Within DFT-PBEsol, tetragonal KCu4Se3 (P4/mmm) ([100] axis strained uniaxially by +1.2%) is found to have a near-Fermi-level density of states (DOS, window half-width ≈ 0.2 eV) of 0.395 states/eV per atom, an elastic strain energy of 0.388 meV/atom and a uniaxial stress (tension positive) of 0.607 GPa.